First-principles data

Compound, Symmetry, System, Theory, Result
NaAgH2O2, "Pma2, #28", "(010) plane strained biaxially by +2.4%, remaining dimensions unchanged", DFT (PBEsol), average nearest-neighbour interatomic distance 1.400 Å; minimum first-shell coordination distance d_min of O 0.983 Å; maximum distance from O to its first-shell neighbors 0.989 Å
39R-SiC, R3m, "+3% biaxial strain in the (11-20) plane, other dimensions held", DFT (PBEsol), average nearest-neighbour interatomic distance 1.912 Å; minimum first-shell coordination distance d_min of C 1.911 Å; maximum distance from C to its first-shell neighbors 1.945 Å
CdPbSTe, "R3m, #160", in the unit cell of CdHgSTe, DFT (PBE), average nearest-neighbour interatomic distance 2.601 Å; avg. NN distance at the Pb site (4 neighbors) 2.791 Å
CdMg3Sn2O8, "Imm2, #44", under +0.75% shear between [010] and [100], DFT (PBEsol), average nearest-neighbour interatomic distance 2.057 Å; minimum first-shell coordination distance d_min of O 2.032 Å; maximum distance from O to its first-shell neighbors 2.178 Å
Mo4Te3, "R-3m, #166", "(0001) plane strained biaxially by +1.6%, remaining dimensions unchanged", DFT (PBE), average nearest-neighbour interatomic distance 2.674 Å; minimum first-shell coordination distance d_min of Te 2.717 Å; maximum distance from Te to its first-shell neighbors 3.360 Å
Ru2CoNiSi8, "C2/m, #12", "(001) plane strained biaxially by +2%, remaining dimensions unchanged", DFT (PBE), average nearest-neighbour interatomic distance 2.363 Å; minimum first-shell coordination distance d_min of Si 2.236 Å; maximum distance from Si to its first-shell neighbors 2.950 Å
Co8GeSi7, "R3, #146", under +3.6% shear between [0001] and [1-100], DFT (PBEsol), average nearest-neighbour interatomic distance 2.292 Å; minimum first-shell coordination distance d_min of Ge 2.328 Å; maximum distance from Ge to its first-shell neighbors 2.771 Å
Pt4GeSi3, "Pm, #6", "(100) plane strained biaxially by +2.4%, remaining dimensions unchanged", DFT (PBE), average nearest-neighbour interatomic distance 2.452 Å; minimum first-shell coordination distance d_min of Pt 2.409 Å; maximum distance from Pt to its first-shell neighbors 3.140 Å
MoTaW2, "P4/mmm, #123", in the unit cell of TiTaW2, DFT (PBEsol), average nearest-neighbour interatomic distance 2.753 Å; avg. NN distance at the Mo site (8 neighbors) 2.753 Å
Al6P5As, "P3m1, #156", in the unit cell of Ga6P5As, DFT (PBE), average nearest-neighbour interatomic distance 2.394 Å; avg. NN distance at the Al site (4 neighbors) 2.401 Å
TbLaTe6, -, "isolated sheet, under an in-plane biaxial strain of +1.6%", DFT (PBEsol), average nearest-neighbour interatomic distance 3.150 Å; thickness excluding van der Waals radii 9.069 Å; minimum first-shell coordination distance d_min of Te 3.109 Å; maximum distance from Te to its first-shell neighbors 3.357 Å
MgMn2Te3, "P-3m1, #164", in the unit cell of CdMn2Te3, DFT (PBE), average nearest-neighbour interatomic distance 2.938 Å; avg. NN distance at the Mg site (8 neighbors) 3.108 Å